Simulation summary

Cu4Au3Al [Immm] by r²SCAN → shear modulus 44 GPa, E 120 GPa